Relaxed structures from a DFT study of Sc on Al's site in YAl3N4 (Cm)

They can include metastable forms and reference structures, such as a clean host or a free molecule. Learned potentials proposed many of the starting structures, and made any amorphous part.

A periodic cell (Al26N36ScY9, charge -1, net moment 1 μB), relaxed in HSE06:
72
Lattice="0 -9.8123 0 9.1326 0 5.0285 -8.6343 -4.9061 5.0669" pbc="T T T"
N 0.137 -8.173 1.314
N 0.169 -4.907 1.323
N 0.135 -1.643 1.314
Al 1.833 -8.176 2.073
Al 1.874 -4.906 2.073
Al 1.832 -1.637 2.072
Al -1.345 -8.185 2.429
Al -1.315 -4.91 2.441
Al -1.345 -1.633 2.429
Al 4.497 -9.816 2.491
N -1.225 -9.815 3.424
N -1.217 -6.567 3.377
N 4.72 -4.91 3.409
N -1.219 -3.253 3.379
N 4.657 -8.162 3.477
N 4.655 -1.657 3.478
N 1.272 -8.18 3.914
N 1.326 -4.904 3.934
N 1.27 -1.63 3.913
N -4.608 -9.813 3.983
N -4.62 -6.529 3.98
N -4.62 -3.285 3.979
N 7.144 -9.813 4.078
Al 0.394 -9.812 4.428
Al 0.376 -6.524 4.449
Al 6.325 -4.907 4.445
Al 0.375 -3.289 4.45
Al -5.491 -11.451 4.504
Al -5.492 -8.175 4.504
Al 6.286 -8.185 4.494
Al -5.523 -4.907 4.489
Al 6.285 -1.628 4.494
Y 3.243 -4.908 5.036
Y 9.124 -0.001 5.024
Y 3.152 -11.463 5.062
Y -2.686 -9.816 5.06
Y 3.155 -8.167 5.061
Y -2.663 -6.492 5.053
Y -2.663 -3.325 5.052
N -2.55 -11.475 6.385
N 3.356 -9.815 6.386
N -2.552 -8.156 6.385
N 3.393 -6.535 6.387
N 3.395 -3.283 6.388
N 0.241 -12.906 6.466
N -5.804 -11.455 6.52
N 0.113 -9.813 6.516
N -5.804 -8.171 6.52
N 6.01 -8.174 6.524
N 0.238 -6.72 6.464
N -5.876 -4.907 6.524
N -2.721 -4.909 6.465
N 6.041 -4.908 6.488
N 6.013 -1.64 6.523
Al -0.834 -11.424 7.123
Al 5.061 -9.813 7.132
Al -0.835 -8.203 7.123
Al 5.086 -6.541 7.137
Sc -0.742 -4.906 7.053
Al 5.088 -3.274 7.136
Al -4.032 -11.467 7.509
Al 1.895 -9.816 7.515
Al -4.033 -8.165 7.509
Al 1.922 -6.586 7.495
Al 1.924 -3.234 7.497
N 1.964 -4.91 8.449
N 2.038 -11.438 8.512
N 2.037 -8.194 8.511
N -1.43 -11.454 9.005
N -1.431 -8.17 9.005
Y 0.503 -11.448 10.079
Y 0.502 -8.18 10.079

A periodic cell (Al26N36ScY9, charge +1, net moment 1 μB), relaxed in HSE06 with forces of up to 0.19 eV/Å left:
72
Lattice="0 -9.8123 0 9.1326 0 5.0285 -8.6343 -4.9061 5.0669" pbc="T T T"
N 0.133 -8.231 1.251
N 0.131 -1.583 1.252
N 0.127 -4.907 1.385
Al 1.847 -8.191 2.019
Al 1.846 -1.62 2.019
Al 1.849 -4.905 2.09
Al -1.324 -8.18 2.441
Al -1.323 -1.64 2.442
Al -1.358 -4.91 2.487
Al 4.445 -9.816 2.636
N -1.231 -9.816 3.398
N 4.72 -4.909 3.406
N 4.557 -8.103 3.48
N -1.298 -6.577 3.48
N -1.295 -3.244 3.48
N 4.555 -1.716 3.482
N 1.252 -8.193 3.835
N 1.251 -1.614 3.834
N -4.574 -9.812 3.945
N -4.566 -6.511 4.036
N 1.309 -4.904 3.968
N -4.568 -3.3 4.034
Al 0.387 -9.811 4.38
Al 6.187 -8.06 4.43
Al 0.39 -6.574 4.401
Al 6.343 -4.906 4.429
Al 0.392 -3.236 4.4
Al 6.186 -1.753 4.431
Al -5.459 -11.44 4.502
Al -5.459 -8.183 4.502
Al -5.552 -4.906 4.487
Y -2.669 -9.811 5.034
Y 8.81 -9.812 4.952
Y 3.068 -11.491 5.098
Y -8.605 -11.431 5.064
Y -8.605 -8.194 5.064
Y 3.07 -8.133 5.097
Y 3.264 -4.907 5.071
Y -2.652 -6.392 5.241
Y -2.655 -3.417 5.237
N 0.335 -12.834 6.395
N -2.557 -11.488 6.379
N 3.374 -9.812 6.356
N 6.073 -8.189 6.44
N -2.558 -8.135 6.38
N 0.334 -6.791 6.395
N 3.447 -6.521 6.441
N 3.446 -3.292 6.439
N 6.071 -1.626 6.442
N -5.829 -11.437 6.497
N 0.129 -9.811 6.486
N -5.829 -8.187 6.497
N -5.751 -4.907 6.511
N 6.071 -4.907 6.483
Sc -0.349 -4.904 6.968
Al -0.802 -11.404 7.094
Al 5.088 -9.813 7.084
Al -0.803 -8.218 7.094
Al 5.145 -6.532 7.168
N -2.347 -4.911 7.187
Al 5.144 -3.281 7.167
Al 1.977 -13.01 7.528
Al -4.093 -11.428 7.484
Al 1.927 -9.815 7.517
Al -4.093 -8.202 7.484
Al 1.976 -6.62 7.528
N 2.061 -11.422 8.522
N 2.062 -8.208 8.521
N 1.831 -4.909 8.479
N -1.804 -4.907 8.661
N -1.402 -11.454 8.97
N -1.402 -8.17 8.97

A periodic cell (Al26N36ScY9, charge +2), relaxed in DD-RSH-CAM with forces of up to 0.19 eV/Å left:
72
Lattice="0 -9.8123 0 9.1326 0 5.0285 -8.6343 -4.9061 5.0669" pbc="T T T"
N 0.139 -8.207 1.29
N 0.138 -1.61 1.291
N 0.112 -4.907 1.377
Al 1.857 -8.181 2.032
Al 1.857 -1.632 2.032
Al 1.832 -4.906 2.085
Al -1.32 -8.156 2.473
Al -1.36 -4.91 2.487
Al -1.319 -1.664 2.473
Al 4.468 -9.816 2.615
N -1.218 -9.816 3.393
N 4.581 -8.11 3.448
N 4.714 -4.909 3.413
N -1.293 -6.549 3.53
N -1.294 -3.274 3.532
N 4.58 -1.709 3.45
N -4.577 -9.811 3.936
N 1.275 -8.197 3.851
N 1.273 -1.613 3.851
N -4.587 -6.51 4.032
N 1.294 -4.904 3.968
N -4.59 -3.299 4.03
Al 0.399 -9.811 4.384
Al 6.196 -8.042 4.4
Al 0.415 -6.591 4.394
Al 6.339 -4.906 4.422
Al 0.415 -3.221 4.395
Al 6.196 -1.771 4.399
Al -5.472 -11.431 4.493
Al -5.471 -8.192 4.494
Al -5.568 -4.906 4.5
Y -2.671 -9.812 5.014
Y 3.109 -11.486 5.081
Y -8.608 -11.436 5.062
Y 8.766 -9.814 5.077
Y -8.608 -8.191 5.061
Y 3.111 -8.137 5.08
Y 3.246 -4.907 5.067
Y -2.688 -6.413 5.267
Y -2.694 -3.397 5.265
N 3.379 -9.812 6.348
N 0.298 -12.875 6.378
N -2.57 -11.478 6.368
N 6.086 -8.187 6.428
N -2.572 -8.147 6.368
N 0.296 -6.749 6.377
N 3.436 -6.522 6.436
N 3.438 -3.289 6.434
N 6.088 -1.625 6.429
N -5.833 -11.431 6.497
N 0.127 -9.811 6.477
N -5.833 -8.194 6.496
N -5.75 -4.907 6.51
N 6.068 -4.906 6.492
Al -0.81 -11.4 7.082
Al 5.09 -9.812 7.077
Al -0.811 -8.223 7.082
N -2.305 -4.91 7.126
Sc -0.226 -4.905 7.117
Al 5.132 -6.524 7.16
Al 5.132 -3.287 7.159
Al 1.987 -12.989 7.525
Al -4.1 -11.415 7.48
Al 1.93 -9.814 7.502
Al -4.101 -8.215 7.479
Al 1.984 -6.64 7.526
N 2.052 -11.415 8.511
N 2.053 -8.214 8.511
N 1.728 -4.908 8.467
N -1.774 -4.907 8.597
N -1.398 -11.447 8.953
N -1.399 -8.177 8.953

A periodic cell (Al26N36ScY9, charge +1, net moment 1 μB), relaxed in DD-RSH-CAM with forces of up to 0.32 eV/Å left:
72
Lattice="0 -9.8123 0 9.1326 0 5.0285 -8.6343 -4.9061 5.0669" pbc="T T T"
N 0.131 -8.23 1.251
N 0.128 -1.584 1.251
N 0.13 -4.907 1.374
Al 1.841 -8.191 2.024
Al 1.84 -1.622 2.023
Al 1.846 -4.906 2.087
Al -1.324 -8.178 2.441
Al -1.324 -1.637 2.441
Al -1.349 -4.908 2.481
Al 4.448 -9.814 2.644
N -1.229 -9.813 3.396
N 4.718 -4.908 3.407
N 4.557 -8.098 3.483
N -1.293 -6.575 3.477
N -1.29 -3.241 3.477
N 4.555 -1.717 3.485
N 1.255 -8.194 3.841
N 1.254 -1.615 3.84
N -4.576 -9.812 3.947
N -4.562 -6.508 4.035
N 1.309 -4.905 3.964
N -4.565 -3.304 4.034
Al 0.387 -9.812 4.374
Al 6.186 -8.058 4.423
Al 0.391 -6.575 4.401
Al 6.338 -4.907 4.426
Al 0.392 -3.237 4.399
Al 6.184 -1.756 4.424
Al -5.457 -11.443 4.5
Al -5.456 -8.182 4.5
Al -5.55 -4.907 4.489
Y -2.67 -9.812 5.029
Y 8.82 -9.813 4.954
Y 3.071 -11.49 5.098
Y -8.607 -11.434 5.062
Y -8.607 -8.192 5.062
Y 3.074 -8.136 5.098
Y 3.256 -4.907 5.068
Y -2.644 -6.414 5.243
Y -2.646 -3.395 5.239
N 0.335 -12.833 6.399
N -2.558 -11.481 6.378
N 3.373 -9.813 6.357
N 6.071 -8.19 6.439
N -2.559 -8.143 6.379
N 0.334 -6.794 6.399
N 3.445 -6.522 6.435
N 3.443 -3.292 6.435
N 6.067 -1.625 6.441
N -5.83 -11.439 6.498
N 0.126 -9.812 6.493
N -5.831 -8.186 6.498
N -5.754 -4.908 6.519
N 6.068 -4.907 6.49
Sc -0.359 -4.905 6.962
Al -0.806 -11.404 7.094
Al 5.085 -9.813 7.086
Al -0.807 -8.22 7.094
Al 5.138 -6.532 7.164
N -2.355 -4.911 7.194
Al 5.136 -3.281 7.163
Al 1.981 -13.007 7.527
Al -4.089 -11.427 7.483
Al 1.934 -9.813 7.521
Al -4.09 -8.2 7.483
Al 1.98 -6.621 7.526
N 2.065 -11.421 8.525
N 2.065 -8.206 8.524
N 1.836 -4.908 8.478
N -1.805 -4.907 8.666
N -1.402 -11.452 8.972
N -1.403 -8.173 8.973

A periodic cell (Al26N36ScY9), relaxed in DD-RSH-CAM with forces of up to 0.14 eV/Å left:
72
Lattice="0 -9.8123 0 9.1326 0 5.0285 -8.6343 -4.9061 5.0669" pbc="T T T"
Y 0.027 -9.819 0.066
N 0.149 -4.907 1.334
N 0.144 -8.15 1.351
N 0.144 -1.668 1.353
Al 1.855 -8.169 2.078
Al 1.853 -4.907 2.082
Al 1.855 -1.644 2.078
Al -1.334 -8.17 2.46
Al -1.315 -4.91 2.463
Al -1.335 -1.649 2.461
N -1.207 -9.816 3.433
N 4.712 -8.182 3.439
N 4.717 -4.909 3.433
N 4.712 -1.635 3.44
N -1.213 -6.544 3.456
N -1.212 -3.275 3.456
N 1.309 -8.191 3.926
N 1.308 -1.62 3.925
N -4.618 -9.811 3.981
N -4.661 -6.532 3.962
N 1.289 -4.905 3.952
N -4.662 -3.28 3.963
N 7.186 -9.811 4.104
Al 0.412 -9.812 4.44
Al 0.415 -6.573 4.448
Al 0.415 -3.239 4.448
Al -5.52 -11.44 4.487
Al -5.521 -8.183 4.488
Al 6.31 -8.173 4.503
Al -5.554 -4.907 4.458
Al 6.326 -4.906 4.451
Al 6.312 -1.639 4.502
Y 3.211 -8.181 5.039
Y -2.731 -6.545 5.039
Y 3.215 -4.909 5.035
Y -2.733 -3.268 5.039
Y 3.209 -1.636 5.039
Y -2.69 -9.814 5.053
N 0.197 -12.944 6.445
N -2.558 -11.455 6.387
N 3.361 -9.814 6.381
N -2.559 -8.172 6.387
N 0.197 -6.682 6.444
N 3.375 -6.543 6.37
N -2.597 -4.907 6.379
N 3.377 -3.275 6.37
N -5.807 -11.447 6.529
N 0.11 -9.812 6.507
N -5.806 -8.178 6.53
N 6.018 -8.163 6.535
N -5.847 -4.906 6.504
N 6.038 -4.907 6.512
N 6.018 -1.65 6.534
Al -0.844 -11.42 7.115
Al 5.058 -9.813 7.139
Al -0.844 -8.204 7.115
Al 5.062 -6.537 7.126
Al 5.062 -3.277 7.127
Sc -0.737 -4.906 7.185
Al -4.025 -11.452 7.515
Al 1.888 -9.816 7.495
Al -4.025 -8.178 7.516
Al 1.908 -6.587 7.48
Al -4.054 -4.909 7.511
Al 1.91 -3.23 7.479
N 1.916 -4.908 8.438
N 2.013 -11.437 8.495
N 2.012 -8.193 8.494
N -1.422 -11.451 9.004
N -1.423 -8.172 9.004
Y 0.502 -11.445 10.085
Y 0.502 -8.18 10.084

A periodic cell (Al26N36ScY9, charge -1, net moment 1 μB), relaxed in DD-RSH-CAM:
72
Lattice="0 -9.8123 0 9.1326 0 5.0285 -8.6343 -4.9061 5.0669" pbc="T T T"
N 0.137 -8.173 1.314
N 0.167 -4.908 1.323
N 0.135 -1.643 1.314
Al 1.829 -8.176 2.074
Al 1.87 -4.906 2.074
Al 1.828 -1.638 2.074
Al -1.341 -8.185 2.429
Al -1.311 -4.91 2.445
Al -1.342 -1.633 2.43
Al 4.502 -0.004 2.486
N -1.222 -9.815 3.424
N -1.214 -6.57 3.377
N 4.724 -4.91 3.411
N -1.216 -3.25 3.38
N 4.663 -8.163 3.476
N 4.66 -1.656 3.477
N 1.273 -8.18 3.916
N 1.327 -4.904 3.933
N 1.272 -1.63 3.915
N -4.608 -9.813 3.983
N -4.622 -6.529 3.977
N -4.623 -3.284 3.976
N 7.148 -9.813 4.078
Al 0.394 -9.812 4.424
Al 0.375 -6.523 4.448
Al 6.325 -4.907 4.444
Al 0.374 -3.289 4.449
Al -5.493 -11.451 4.502
Al -5.494 -8.175 4.501
Al 6.288 -8.186 4.492
Al -5.523 -4.907 4.486
Al 6.286 -1.628 4.492
Y -2.666 -6.495 5.048
Y 3.242 -4.908 5.035
Y -2.667 -3.321 5.046
Y 3.156 -11.463 5.058
Y -2.685 -9.816 5.06
Y 3.159 -8.168 5.058
N -2.549 -11.474 6.384
N 3.354 -9.815 6.383
N -2.551 -8.156 6.384
N 3.389 -6.536 6.384
N 3.391 -3.282 6.385
N 0.236 -12.91 6.474
N -5.805 -11.455 6.523
N 0.112 -9.813 6.521
N -5.804 -8.171 6.523
N 6.009 -8.175 6.526
N 0.234 -6.716 6.472
N -5.879 -4.907 6.528
N -2.725 -4.909 6.454
N 6.038 -4.907 6.493
N 6.011 -1.639 6.525
Al -0.836 -11.423 7.124
Al 5.056 -9.813 7.132
Al -0.837 -8.204 7.123
Al 5.08 -6.542 7.134
Sc -0.751 -4.906 7.056
Al 5.081 -3.273 7.134
Al -4.026 -11.466 7.51
Al 1.9 -9.816 7.516
Al -4.028 -8.165 7.51
Al 1.925 -6.586 7.497
Al 1.927 -3.233 7.498
N 2.04 -11.438 8.513
N 2.038 -8.194 8.511
N 1.966 -4.91 8.45
N -1.428 -11.454 9.007
N -1.429 -8.171 9.006
Y 0.504 -11.448 10.08
Y 0.503 -8.18 10.079
Y 0.494 -4.907 10.092

A periodic cell (Al26N36ScY9, charge -2), relaxed in DD-RSH-CAM with forces of up to 0.13 eV/Å left:
72
Lattice="0 -9.8123 0 9.1326 0 5.0285 -8.6343 -4.9061 5.0669" pbc="T T T"
N 0.13 -8.195 1.284
N 0.175 -4.906 1.312
N 0.125 -1.62 1.284
Al 1.805 -8.18 2.075
Al 1.887 -4.905 2.057
Al 1.803 -1.631 2.075
Al -1.355 -8.198 2.4
Al -1.33 -4.91 2.418
Al -1.357 -1.619 2.401
Al 4.469 -9.816 2.509
N -1.243 -6.584 3.3
N -1.246 -3.235 3.306
N -1.242 -9.813 3.415
N 4.728 -4.91 3.392
N 4.623 -8.149 3.499
N 4.62 -1.67 3.499
N 1.225 -8.16 3.912
N 1.377 -4.902 3.898
N 1.223 -1.646 3.909
N -4.598 -9.813 3.983
N -4.602 -6.527 3.982
N -4.606 -3.287 3.98
N 7.097 -9.813 4.083
Al 0.373 -9.81 4.407
Al 0.309 -6.431 4.449
Al 6.32 -4.906 4.44
Al -5.475 -11.456 4.511
Al -5.475 -8.169 4.51
Al 6.258 -8.192 4.495
Al -5.5 -4.908 4.509
Al 0.307 -3.38 4.453
Al 6.256 -1.621 4.495
Y -2.625 -6.466 5.046
Y 3.266 -4.908 5.036
Y -2.629 -3.349 5.043
Y 3.097 -11.474 5.064
Y -2.681 -9.815 5.069
Y 3.101 -8.157 5.064
N -2.54 -11.486 6.385
N 3.338 -9.816 6.376
N -2.543 -8.144 6.385
N 3.392 -6.535 6.393
N 3.395 -3.282 6.393
N 0.268 -12.895 6.534
N -5.802 -11.462 6.513
N 0.107 -9.813 6.539
N -5.803 -8.163 6.513
N 5.99 -8.184 6.519
N 0.262 -6.73 6.53
N -2.783 -4.908 6.479
N 6.021 -4.907 6.469
N 5.993 -1.63 6.518
N -5.894 -4.906 6.554
Sc -0.735 -4.904 6.971
Al -0.832 -11.429 7.14
Al 5.044 -9.813 7.122
Al -0.833 -8.197 7.139
Al 5.086 -6.547 7.138
Al 5.088 -3.267 7.137
Al -4.028 -11.476 7.505
Al 1.904 -9.816 7.531
Al -4.031 -8.156 7.506
Al 1.94 -6.584 7.523
Al 1.945 -3.236 7.525
N 2.061 -11.432 8.53
N 2.06 -8.2 8.527
N 2.011 -4.911 8.473
N -1.439 -11.455 9.017
N -1.44 -8.169 9.017
Y 0.46 -4.906 10.032
Y 0.504 -11.45 10.076
Y 0.502 -8.175 10.075

A periodic cell (Al26N36ScY9, charge +1, net moment 1 μB), relaxed in DD-RSH-CAM with forces of up to 0.19 eV/Å left:
72
Lattice="0 -9.8123 0 9.1326 0 5.0285 -8.6343 -4.9061 5.0669" pbc="T T T"
Y 0.003 -3.237 0.039
Y 0.027 -9.849 0.121
N 0.142 -8.159 1.344
N 0.145 -4.894 1.326
N 0.215 -1.667 1.534
Al 2.017 -1.646 2.005
Al 1.865 -8.165 2.068
Al 1.861 -4.913 2.069
Al -1.358 -8.16 2.448
Al -1.34 -4.921 2.448
Al -1.381 -1.649 2.517
N -1.247 -9.796 3.445
N 4.72 -8.179 3.441
N -1.212 -6.545 3.446
N 4.726 -4.916 3.433
N -1.256 -3.297 3.465
N 4.662 -1.638 3.472
N 1.199 -1.624 3.8
N 1.316 -8.192 3.915
N 1.296 -4.907 3.935
N -4.678 -3.28 3.942
N -4.635 -9.815 3.958
N -4.661 -6.534 3.962
N 7.195 -9.826 4.131
Al 0.351 -9.736 4.444
Al 0.415 -6.572 4.44
Al -5.551 -4.905 4.435
Al 6.336 -4.913 4.449
Al 0.358 -3.315 4.437
Al -5.53 -11.442 4.471
Al -5.519 -8.189 4.463
Al 6.318 -8.173 4.504
Al 6.292 -1.642 4.519
Y 3.11 -11.453 5.029
Y 3.221 -8.177 5.041
Y -2.724 -6.542 5.045
Y 3.225 -4.915 5.034
Y -2.729 -9.806 5.069
Y -2.769 -3.287 5.057
N 3.379 -3.257 6.349
N 0.224 -12.939 6.407
N -2.553 -11.459 6.379
N 3.355 -9.838 6.36
N -2.548 -8.164 6.402
N 0.2 -6.679 6.435
N 3.364 -6.543 6.381
N -2.575 -4.919 6.403
N -5.806 -11.449 6.52
N 0.119 -9.809 6.478
N -5.77 -8.192 6.51
N 6.007 -8.162 6.526
N -5.811 -4.897 6.486
N 6.03 -4.913 6.5
N 6.038 -1.654 6.544
Al -0.836 -11.419 7.095
Al 5.055 -9.819 7.127
Al -0.834 -8.196 7.123
Al 5.056 -6.537 7.126
Al 5.064 -3.278 7.117
Sc -0.715 -4.907 7.204
Al -4.014 -11.454 7.517
Al 1.888 -9.813 7.497
Al -4.003 -8.188 7.531
Al 1.894 -6.589 7.48
Al -4.026 -4.903 7.53
Al 1.919 -3.233 7.479
N 2.004 -11.438 8.481
N 1.985 -8.195 8.51
N 1.889 -4.907 8.455
N -1.41 -11.457 8.989
N -1.411 -8.166 9.022
Y 0.505 -11.444 10.075
